Ba3SnO (110) on Co2MnSi (110) by r²SCAN+rVV10 => work of interfacial separation 1.09 J m-2, shortest interfacial contact distance 3.01 Å, Φ(Ba3SnO) − Φ(Co2MnSi) -3.04 eV